TiZr4Pb5O15 (Cm, no. 8), self-localized hole by r²SCAN -> self-trapping energy 0.29 eV, level energy relative to the VBM (E − E_VBM) 1.28 eV, structural distortion energy ΔE_dist 0.99 eV, activation energy for hopping 0.19 eV
Ge, substitutional arsenic dopant next to a substitutional arsenic dopant (AsGe–AsGe) by r²SCAN -> lowest energy found relative to the nearest-neighbour configuration for defects 4.01 Å apart in charge state +2 -0.31 eV, lowest energy found relative to the nearest-neighbour configuration for defects 4.71 Å apart in charge state +2 -0.35 eV, lowest energy found relative to the nearest-neighbour configuration for defects 5.68 Å apart in charge state +2 -0.38 eV
β-BiAgSe2, vacancy on the silver sublattice (VAg) by HSE06 -> acceptor ionization energy (-/0) 0.00 eV, acceptor level (-/0) below Ec 0.72 eV
InCdAgSe3 (Cm, no. 8), indium-on-cadmium antisite defect (InCd), in the growth that favours it most by r2SCAN+rVV10 with HSE06 band edges -> formation energy for EF in the middle of the band gap -0.01 eV
Ga2SbSe4 (P4/nnc, no. 126), vacancy on the selenium sublattice (VSe) by HSE06 -> transition level (0/2+) above Ev 0.97 eV, transition level (0/2+) below Ec 1.51 eV, transition level (2-/0) above Ev 1.52 eV, transition level (2-/0) below Ec 0.96 eV, triple acceptor level (3-/2-) above Ev 2.01 eV, triple acceptor level (3-/2-) below Ec 0.47 eV
Sr2GeF8 (C2/m), (100) surface, ending in Sr over 3 F, from the bulk band edges by r²SCAN -> CBM depth below vacuum 0.50 eV
BeCu2SiS4 (I-42m, no. 121), self-localized hole by r²SCAN (remark: no self-trapped carrier was found) -> self-trapping energy 0.00 eV
Zn2SiO5 (Imm2), (110) surface, ending in half a plane of O over ZnO by r²SCAN -> surface energy 1.07 J m⁻²
Pb2BO3Br (P321, no. 150), oxygen-site fluorine (FO) by HSE06 (remark: further charges may be stable) -> donor level (0/+) above Ev 3.51 eV, donor ionization energy (0/+) 0.78 eV, acceptor ionization energy (-/0) 3.55 eV, acceptor level (-/0) below Ec 0.74 eV
Al2AsP (P-4m2), neutral As vacancy, As-rich by r²SCAN -> ΔEf 4.35 eV
Mg6ZrO8 (Fm-3m), interstitial Mg, in the growth that favours it most by r2SCAN with HSE06 band edges (remark: further charges may be stable; The perfect crystal gains by a distortion that a defect or a carrier set off in another calculation, so it is probably unstable at 0 K, and these numbers are for the undistorted form) -> formation energy for EF in the middle of the band gap -3.73 eV
Ag2Al2Te3S (C2), (110) surface, ending in S over Al, from the bulk band edges by r2SCAN+rVV10 -> CBM depth below vacuum 3.87 eV
AlCo2Ho6(101) surface (Immm, no. 71), terminated by a half layer of Al over Co by r²SCAN -> work function 3.63 eV
LaRh0.75V0.25O3 (Pnma, no. 62), random substitutional alloy by r2SCAN+U -> mean magnitude of ms(V) inside atomic spheres 1.45 μ_B
GaCa6N5 (P63/mcm, no. 193), calcium-site praseodymium (PrCa), in the growth that favours it most by r2SCAN with HSE06 band edges -> formation energy for EF in the middle of the band gap -0.45 eV
ZnRh3W2(001) surface (P4/mmm, no. 123), terminated by Rh over W by r²SCAN -> work function 4.23 eV
tetragonal PdS, native sulfur interstitial (S_i), in the growth that favours it most by r2SCAN with HSE06 band edges -> defect formation energy of the +3 charge state for EF at the valence band edge 0.73 eV, defect formation energy of the +2 charge state for EF at the valence band edge 0.45 eV, defect formation energy of the +1 charge state for EF at the valence band edge 1.23 eV, defect formation energy of the 0 charge state for EF at the valence band edge 2.07 eV
ZnO, zinc-site sodium next to zinc-site magnesium (NaZn–MgZn) by HSE06 (remark: a level of Mg_Zn–Na_Zn(0) may be missing; a level of Na_Zn may be missing) -> complex binding energy for p-type limit, EF = Ev (energy released on pairing) 0.07 eV, complex binding energy for neutral pair from neutral constituents (energy released on pairing) 0.07 eV
ZnBeGe2As4 (I-4, no. 82), arsenic-site oxygen (OAs), in the growth that favours it most by r2SCAN with HSE06 band edges -> formation energy for EF in the middle of the band gap 3.72 eV
Y6SeO12 (R-3, no. 148), native oxygen interstitial (O_i) by HSE06 -> donor level (0/+) above Ev 0.62 eV, donor ionization energy (0/+) 3.29 eV, transition level (2-/0) above Ev 2.22 eV, transition level (2-/0) below Ec 1.70 eV
SnBiBS4 (P21, no. 4), boron-site silicon (SiB) by HSE06 -> donor level (0/+) above Ev 1.25 eV, donor ionization energy (0/+) 0.80 eV, acceptor ionization energy (-/0) 1.59 eV, acceptor level (-/0) below Ec 0.46 eV
V4NiS8(20-1) surface (C2/m, no. 12), terminated by a half layer of Ni over S, 2 S, S and V by r²SCAN -> work function 5.39 eV
SrCu2O3 (Cmmm), (001) surface, ending in half a plane of Sr over Cu2O3 by r²SCAN -> scalar surface stress ½ Tr f (positive if tensile) -0.2 N/m
Ir8Fe3(113) surface (C2/m, no. 12), terminated by Ir8Fe3 over Ir8Fe3 by r²SCAN -> surface energy 2.31 J m⁻²